bare wurtzite ZnO(10-10), C atom (in C5HF6O2; bonded to H and 2 C) of reacted hexafluoroacetylacetone (enol) (split into C5HF6O2 (on Zn) and H (on O)), coverage 0.75 per nm² by r2SCAN ΔSCF on r2SCAN+rVV10 geometries (remark: its lab check passed, but had no case like this; other products may be lower) → C 1s binding energy (referenced to the vacuum level of the adsorbate-free surface, calibrated to one measured line) 289.91 eV